Calculated properties

With r²SCAN, we obtain for Sc4PdAgZn2 (R-3m) a real part of the relative permittivity at 633 nm of -1.6 and a dielectric loss factor ε″ at 633 nm wavelength of 8.5.
Calculations on KH2F3 (C2/c) with r²SCAN yield a valence-band separation E_v1 − E_v2 of 0.00 eV.
With r²SCAN, we obtain for DyTl (Pm-3m) a Dy 5d projected DOS at the Fermi level (states/eV per Dy atom) of 1.00, a Tl 6s projected DOS at the Fermi level (states/eV per Tl atom) of 0.057 and a Tl 6p projected DOS at the Fermi level (states/eV per Tl atom) of 0.26.
With HSE06, we obtain for Cs3Sr2PbBr9 (P-3m1) a calculated VBM–CBM gap of 4.8 eV.
With r²SCAN+U+rVV10, we obtain for Cs3Na3MnCl8 (R-3m) a m* of holes parallel to the (001) plane of 8.7 m0.
Calculations on Ag2Zn5 (C2/m) with r²SCAN yield a Drude plasma energy ħΩ_p of 8.12 eV, an RMS Fermi velocity of 13.9 ×10⁵ m/s, a ρ_0λ product of 10.8 ×10⁻¹⁶ Ω m², a minimum plasma energy ħω_p of 6.99 eV, a maximum plasma frequency of 8.69 eV and an electrical resistivity times electron mean free path (ρ·λ) for transport along the best axis of 9.55 ×10⁻¹⁶ Ω m².
Calculations on Sr2BiAs2 (P4/mbm) with r²SCAN+rVV10 yield a bulk modulus of 49 GPa.
Calculations on Ba3Pd4In7 (C2/m) with r²SCAN yield a volume per atom of 25 Å³/atom.